{"compound": "gaseous hmds⁻", "system": "singlet, anion of: bis(trimethylsilyl)aminyl radical", "method": "ωB97X-D3(BJ)", "least positive Hirshfeld partial charge among the CH3 groups [e]": -0.19, "most positive stockholder (Hirshfeld) charge on a single CH3 moiety [e]": -0.18, "Hirshfeld charge q(Si) per atom [e]": 0.35, "Hirshfeld partial charge on nitrogen [e]": -0.59}
{"compound": "hexagonal Ru", "space_group": "P63/mmc", "system": "H interstitial at the (10-11) coherent twin boundary", "method": "r2SCAN", "remark": "not checked against measurements", "defect–fault interaction energy at the energetically preferred fault site, negative if attractive [eV]": -0.058}
{"compound": "the gas-phase reaction Al(CH3)ClF → AlF + CH3Cl", "method": "RPBE//PBE0-D3(BJ)", "remark": "the same calculation in ωB97M-V missed its lab check on main-group barriers; a bond opens before this saddle, over an unknown barrier", "activation enthalpy ΔH‡ at 298 K, one step [kJ/mol]": 382.9}
{"compound": "gas-phase reaction Hf(CH3O)(MeCp)2(CH3) + cyclo[NHSiH2NHSiH2] → Hf(NHSiH2NHSiH2OCH3)(MeCp)2(CH3)", "system": "second reactant: a molecular model of a silazane ring of two Si; surface modeled: silicon nitride", "method": "transition-state theory with Eckart tunneling on ωB97M-V//ωB97X-D3(BJ)", "remark": "not checked against measurements; a structure keeps a stray imaginary mode; overstated, as the saddle lies below the reactants", "log₁₀ reaction probability per collision (100 °C, high-pressure limit)": -5.6, "log₁₀ reaction probability per collision (200 °C, high-pressure limit)": -5.9, "log₁₀ reaction probability per collision (300 °C, high-pressure limit)": -6.2, "log₁₀ reaction probability per collision (400 °C, high-pressure limit)": -6.3}
{"compound": "gas-phase protolysis Ti(N(CH3)2)4 + HCl → Ti(N(CH3)2)3Cl + HN(CH3)2", "method": "collision theory for hard spheres 5 Å across", "remark": "not checked against measurements; no saddle was found, and the real rate may be far lower; a second search found a slower path, over a saddle", "upper limit to log₁₀ k at 100 °C (high-pressure limit, k in cm³ molecule⁻¹ s⁻¹)": -9.4, "upper limit to log₁₀ k at 200 °C (high-pressure limit, k in cm³ molecule⁻¹ s⁻¹)": -9.4, "upper limit to log₁₀ k at 300 °C (high-pressure limit, k in cm³ molecule⁻¹ s⁻¹)": -9.3, "upper limit to log₁₀ k at 400 °C (high-pressure limit, k in cm³ molecule⁻¹ s⁻¹)": -9.3}
{"compound": "copper substituted for silicon at the Σ11 (113)[1-10] symmetrical tilt grain boundary in fluorite-structured NiSi2", "system": "solute swapped for a Si atom 1.3 Å from the plane of the boundary, one per 0.72 nm² of boundary area", "method": "r2SCAN", "remark": "not checked against measurements", "solute binding energy relative to a substitutional site in bulk NiSi2, negative if bound [eV]": 0.77}
{"compound": "amorphous SiO2 with 4.1 OH per nm²", "system": "reaction O-[C4H12NSi]* + AlMe2(OiPr) → O-AlMe(OiPr)* + [C4H12NSi]Me (AlMe2(OiPr) = isopropoxodimethylaluminium) at a full inhibitor layer of bis(dimethylamino)dimethylsilane (bound by SiMe2(NMe2)2 + H* → SiC4H12N* + C2H7N; 2.1 per nm²), 1.45 nm² cell", "method": "HSE06-D3(BJ)//r2SCAN+rVV10", "remark": "not checked against measurements; one patch of a glass that a learned potential made; the slab has a lower form", "transition-state energy referenced to the reactants at infinite separation [eV]": 0.69, "ETS − EIS, with the adsorbed state as initial state (IS) [eV]": 2.06, "energy change of reaction from isolated reactants to adsorbed products [eV]": -1.48, "reaction energy from the separated reactants to the separated products [eV]": -0.25}
{"compound": "clean W(110)", "system": "surface W atom (bonded to 10 W, and to 2 C of the adsorbate; level with the adsorbate-free surface's top heavy atom) beside intact adsorbed hexafluoroacetylacetone (enol), coverage = 0.88/nm2", "method": "RPBE ΔSCF on r2SCAN+rVV10 geometries", "remark": "its lab check passed, but had no case like this", "Fermi-referenced W 4f7/2 XPS binding energy calibrated to a single measured peak [eV]": 31.01, "W 4f7/2 binding energy shift relative to the substrate peak [eV]": -0.38}
{"compound": "SiO2/4H-SiC (polar faces, model 4)", "system": "Si atom (bonded to 4 C at 1.78 to 1.92 Å; 1.8 Å from the defect's centre; 1.4 Å into the 4H-SiC from the interface at the C face (000-1) of 4H-SiC) at a C dangling bond (backed by three Si) (charge -1; 0.9 Å into the 4H-SiC from the interface at the C face (000-1) of 4H-SiC) in a stack", "method": "HSE06 ΔSCF", "remark": "atoms' shifts narrowly missed their lab check; one small model of the interface; the frozen core made Si's shifts 12% too large in test molecules", "ΔEB(Si 2p) relative to the same atom in the defect-free system [eV]": -0.99}
{"compound": "symmetric Σ7 (321)[-111] tilt grain boundary in NiAl (CsCl structure) decorated with Cl on Al sites", "system": "solute coverage 1.09 atoms/nm²", "method": "PBEsol", "remark": "not checked against measurements", "segregation energy from the same sort of site in bulk NiAl (negative if bound) at the most stable site [eV]": -1.36}
{"compound": "H at an interstitial site in amorphous In-Ga-Zn oxide (In:Ga:Zn = 3:1:1 at. ratio)", "system": "EF at CBM, ½H2 as reference state, 168-atom structure no. 6", "method": "HSE06 (relaxed in HSE06)", "remark": "a learned potential made the glass; the activation energy is too high, to judge by measurements", "E_f + Em (lowest formation energy, long-range migration barrier), q = +1 [eV]": 0.22}
{"compound": "amorphous ZrO2", "system": "reaction Zr-O + H2O → Zr-OH + H-O of one molecule with one Zr-O bond, at one 2.02 Å bond picked as typical, with the attacked Zr bonded to 7 O, and the leaving O to 3 Zr at angles of 107° and 145° to the bond", "method": "r2SCAN+rVV10", "remark": "barely checked against measurements; a learned potential made the glass; other bonds change too; probably about 0.2 eV too low, to judge by coupled cluster on molecules; the search is unsure in glasses with a metal; the attacked bond doesn't fully break", "ETS (vs. free gas + empty glass) [eV]": 1.31}